c-boron nitride, substitutional calcium on the boron site; DD-RSH-CAM (remark: not converged with the cell's size; this method missed its lab check on levels); PL FWHM (300 K, electron capture, initial charge 0): 0.72 eV
rhombohedral perovskite lanthanum aluminate, substitutional iron on the aluminum site; HSE (remark: may be too deep; this method missed its lab check on levels); spectral width of the emission at T = 300 K (h⁺ capture, initial q = -1): 0.69 eV
tetragonal barium titanate, palladium interstitial defect; HSE (remark: the perfect host is probably unstable at 0 K; a lower state may be missing; this method missed its lab check on levels); spectral width of the emission at T = 300 K (h⁺ capture, initial q = +1): 0.74 eV
β-gallium oxide (C2/m, no. 12), substitutional boron on the gallium site, 4i site, CN = 4 (O), mean d = 1.85 Å; HSE; PL FWHM (300 K, electron capture, initial charge +1): 0.74 eV
ZnMgSe₂ (P-4m2, no. 115), substitutional silver on the magnesium site, ordered phase of the alloy; DD-RSH-CAM (remark: a lower state may be missing; this method missed its lab check on levels); PL FWHM (300 K, electron capture, initial charge 0): 0.30 eV
bixbyite scandium oxide, substitutional platinum on the scandium site, Wyckoff position 24d, coordinated by 6 O at an average distance of 2.12 Å; HSE (remark: a charge may not be stable); spectral width of the emission at T = 300 K (h⁺ capture, initial q = -1): 0.65 eV
magnesium aluminate spinel, tungsten interstitial defect; DD-RSH-CAM (remark: a lower state may be missing; this method missed its lab check on levels); PL FWHM (300 K, electron capture, initial charge +4): 0.84 eV
alpha-beryllium oxide, substitutional sodium on the beryllium site; DD-RSH-CAM (remark: a lower state may be missing; this method missed its lab check on levels); PL FWHM (300 K, electron capture, initial charge 0): 1.00 eV